crystal; symmetry; case; theory; result
beta-germanium nitride; -; -; B3LYP+SOC; calculated band gap 4.03 eV
solid hydrogen peroxide (HO); P41212; +0.8% (110) biaxial strain; rVV10; "energy relative to the unstrained cell 0.153 meV/atom; mean in-plane stress, positive in tension 0.394 GPa"
1T-hafnium diselenide; -; uniaxial strain ε = -0.8% along [1-100]; HSE06+D3; lowest optical phonon at the zone centre (negative if imaginary) 105.0 cm⁻¹
Ba3CaTe4; Cmmm; -2% biaxial strain in the (001) plane; DFT (PBEsol); volume 38.2 Å³ per atom